When the bond-breaking step Mo(CH<sub>2</sub>CHCH<sub>2</sub>)<sub>4</sub>* → Mo(CH<sub>2</sub>CHCH<sub>2</sub>)<sub>3</sub>(CH<sub>2</sub>CHCH)* + H* on hydrogen-precovered molybdenum (110), 11.4 H nm⁻² (cell cross-section 1.75 nm^2) is calculated with harmonic transition-state theory on r²SCAN+rVV10//rev-vdW-DF2 (remark: the same calculation in rev-vdW-DF2 missed its lab check on clean surfaces' barriers; any barrier to entering the layer is left out; may be too fast, as any rise to the separated fragments isn't counted), the log₁₀ of the reaction probability per gas-surface collision at 300 °C, without blocking by the layer is 0.0.
When the elementary step chd* → cyclo[CH<sub>2</sub>CHCHCHCHCH]* + H* on Ru(0001) with coadsorbed CH<sub>2</sub>CHCH<sub>2</sub> at 2.9 per nm² (1.02 nm² cell, chd: 1,3-cyclohexadiene) is calculated with harmonic transition-state theory on r²SCAN+rVV10//rev-vdW-DF2 (remark: the same calculation in rev-vdW-DF2 missed its lab check on clean surfaces' barriers; any barrier to entering the layer is left out; may be too fast, as any rise to the separated fragments isn't counted), the log₁₀ of the reaction probability per gas-surface collision at 300 °C, without blocking by the layer is 0.0.
We ran harmonic transition-state theory on RPBE//rev-vdW-DF2 on O<sub>2</sub>(ads) → 2 O(ads) on the Rh(111) surface with a preadsorbed hfac coverage of 1.3 nm⁻² (1.57 nm² cell, hfac: hexafluoroacetylacetonate) (remark: any barrier to entering the layer is left out) and found that its log₁₀ of the reaction probability per gas-surface collision at 300 °C, without blocking by the layer is 0.0.